Simulation summary

Task: estimate the rev-vdW-DF2 result for CH$_{2}$CHCHNC(ads) → CH$_{2}$CHCH(ads) + CN(ads) on δ-Ni$_{2}$Si(100) with Ni termination, axes b < a < c.
Answer: d$_{TS}$(N-C), breaking bond 1.88 Å, rigid-slab imaginary frequency at the first-order saddle point, given as a positive number 402 cm⁻¹, net Bader charge on the adsorbate in the activated complex -0.72 e and ΔE$_{ZPE}$‡ for the forward reaction -0.08 eV

Q: What does rev-vdW-DF2 give for the CH$_{3}$C(CH$_{3}$)NC(CH$_{3}$)(O)O* fragmentation step giving CH$_{3}$C(CH$_{3}$)N* + CH$_{3}$C(O)O* on an Cu(111) slab?
A: The d$_{TS}$(N-C), breaking bond is 1.94 Å, the rigid-slab imaginary frequency at the first-order saddle point, given as a positive number is 272 cm⁻¹, the net Bader charge on the adsorbate in the activated complex is -1.09 e and the ΔE$_{ZPE}$‡ for the forward reaction is -0.04 eV.

Task: estimate the rev-vdW-DF2 result for CH$_{2}$NC* dissociation into CH$_{2}$* and CN* on the Al/Co-terminated CoAl(110) surface (remark: the program warned about an electronic state; the barrier may be far too high, as the path may not begin at the reactant's lowest pose).
Answer: d$_{TS}$(N-C), breaking bond 1.79 Å, rigid-slab imaginary frequency at the first-order saddle point, given as a positive number 427 cm⁻¹, net Bader charge on the adsorbate in the activated complex -1.24 e and ΔE$_{ZPE}$‡ for the forward reaction -0.07 eV

Task: estimate the rev-vdW-DF2 result for CH$_{2}$NC* → CH$_{2}$* + CN* on the Mo/N-terminated β-Mo$_{2}$N(001) surface.
Answer: d$_{TS}$(N-C), breaking bond 2.22 Å, rigid-slab imaginary frequency at the first-order saddle point, given as a positive number 268 cm⁻¹, net Bader charge on the adsorbate in the activated complex -1.41 e and ΔE$_{ZPE}$‡ for the forward reaction -0.12 eV